Within ωB97M(2)//PBE0-D3(BJ), the gas-phase reaction MgCl(NiPr2) → MgCl + NiPr2 (remark: not checked against measurements) is found to have a bond dissociation enthalpy at 298 K of 292.1 kJ/mol.
the gas-phase reaction TaF2(OH)3 → TaF(OH)3 + F was studied in r²SCAN-D4//PBE0-D3(BJ), where its bond dissociation enthalpy at 298 K equals 597.9 kJ/mol.
Within PBE0-D3(BJ), the gas-phase reaction BCl2(acac) → BCl(acac) + Cl (acac: acetylacetonato) (remark: not checked against measurements) is found to have a bond dissociation enthalpy at 298 K of 319.5 kJ/mol and a reaction entropy at 298 K and 1 bar of 134 J/(mol K).
the gas-phase reaction TiBr → Ti + Br was studied in ωB97M(2)//PBE0-D3(BJ) (remark: a ground state's spin is unsure), where its bond dissociation enthalpy at 298 K equals 355.4 kJ/mol.
the gas-phase reaction Pt(dmamp)2 → Pt(dmamp) + dmamp (dmamp: 1-dimethylamino-2-methyl-2-propoxo) was studied in PBE0-D3(BJ) (remark: not checked against measurements), where its bond dissociation enthalpy at 298 K equals 496.5 kJ/mol and its reaction entropy at 298 K and 1 bar equals 264 J/(mol K).
Within ωB97M(2)//PBE0-D3(BJ), the gas-phase reaction SnCl4 → SnCl3 + Cl is found to have a bond dissociation enthalpy at 298 K of 352.1 kJ/mol.
the gas-phase reaction WCl4(OH)2 → WCl4(OH) + OH was studied in ωB97M-V//PBE0-D3(BJ) (remark: not checked against measurements), where its bond dissociation enthalpy at 298 K equals 271.4 kJ/mol, its Gibbs energy of reaction at 298 K and 1 bar equals 220 kJ/mol, its Gibbs energy of reaction at 500 K and 1 bar equals 185 kJ/mol and its Gibbs energy of reaction at 700 K and 1 bar equals 151 kJ/mol.
the gas-phase reaction WCl5(NHMe2) → WCl5 + HNMe2 was studied in ωB97M-V//PBE0-D3(BJ) (remark: this method missed its lab check; spin-orbit coupling is treated only roughly), where its bond dissociation enthalpy at 298 K equals 128.7 kJ/mol, its Gibbs energy of reaction at 298 K and 1 bar equals 78 kJ/mol, its Gibbs energy of reaction at 500 K and 1 bar equals 44 kJ/mol and its Gibbs energy of reaction at 700 K and 1 bar equals 11 kJ/mol.
the gas-phase reaction ScCl3(thf) → ScCl3 + THF (thf: tetrahydrofuran) was studied in CCSD(T)//PBE0-D3(BJ) (remark: not checked against measurements), where its bond dissociation enthalpy at 298 K equals 173.7 kJ/mol.
Within PBE0-D3(BJ), the gas-phase reaction SiF3(OCH2CF3) → SiF3 + OCH2CF3 (remark: not checked against measurements) is found to have a bond dissociation enthalpy at 298 K of 491.9 kJ/mol and a reaction entropy at 298 K and 1 bar of 185 J/(mol K).
Within ωB97M(2)//PBE0-D3(BJ), the gas-phase reaction MgCpCl → MgCp + Cl (remark: not checked against measurements) is found to have a bond dissociation enthalpy at 298 K of 461.0 kJ/mol.
the gas-phase reaction HfCp2(NEt2)2 → HfCp2(NEt2) + NEt2 was studied in r²SCAN-D4//PBE0-D3(BJ) (remark: not checked against measurements), where its bond dissociation enthalpy at 298 K equals 274.9 kJ/mol.